First-principles data

| crystal | system | method | remark | Ea,rev (from separately adsorbed products) [eV] |
|---|---|---|---|---|
| conversion of surface-bound CO to surface C and surface O on molybdenum (110) already carrying 7.1 CO per square nanometre | 1.12 nm² cell | optB88-vdW//rev-vdW-DF2 | the same calculation in rev-vdW-DF2 missed its lab check on clean surfaces' barriers; the layer rearranges into a higher form than its reference, and a lower one may exist; the barrier may be too high, as the path starts above the reactants' lowest state | 2.85 |